r2SCAN meta-GGA gives La₂YSi₂ (P4/mbm) a number of electrons in occupied 3p states per Si atom of 3.0 and a silicon 3p band centre (filled states only, Fermi level at zero) of -1.55 eV.
r2SCAN meta-GGA predicts that Hf₅FeRu₄ (P4/mmm) has a number of electrons in occupied 5d states per Hf atom of 2.9, a hafnium 5d band centre (filled states only, Fermi level at zero) of -2.88 eV, a number of electrons in occupied 3d states per Fe atom of 6.9, an iron 3d band centre (filled states only, Fermi level at zero) of -1.64 eV, a number of electrons in occupied 4d states per Ru atom of 7.4 and a ruthenium 4d band centre (filled states only, Fermi level at zero) of -2.83 eV.